Computed values

| Compound | Space group | Method | Electric field gradient V_zz at Ti [×10²¹ V/m²] | Quadrupole asymmetry parameter for titanium | Magnitude of the Ti quadrupole coupling constant [MHz] | Highest zero-field quadrupole resonance frequency of the Ti nuclei [MHz] | Electric field gradient V_zz at Rh [×10²¹ V/m²] | Quadrupole asymmetry parameter for rhodium |
|---|---|---|---|---|---|---|---|---|
| Mg2TiRh4Ga intermetallic | P4/mmm | r2SCAN meta-GGA | -0.05 | 0.00 | 0.302 | 0.065 | -2.82 | 0.99 |